1. zeta-niobium pentoxide, interstitial Fe: r²SCAN distance from the Fe atom to its nearest neighbour, O (charge +5) 1.77 Å, distance from the Fe atom to its nearest neighbour, O (charge +3) 1.89 Å, distance from the Fe atom to its nearest neighbour, O (charge +2) 1.92 Å, distance from the Fe atom to its nearest neighbour, O (charge +1) 1.93 Å, distance from the Fe atom to its nearest neighbour, O (charge 0) 1.95 Å
2. Pb₂ZrTiO₆ (PZT 50/50) (R3m), Fe-on-Zr substitution: HSE distance from the Fe atom to its nearest neighbour, O (charge +1) 1.74 Å, displacement of the Fe atom from the lattice site (charge +1) 0.21 Å, distance from the Fe atom to its nearest neighbour, O (charge -1) 1.90 Å, displacement of the Fe atom from the lattice site (charge -1) 0.16 Å, distance from the Fe atom to its nearest neighbour, O (charge -2) 1.99 Å, displacement of the Fe atom from the lattice site (charge -2) 0.10 Å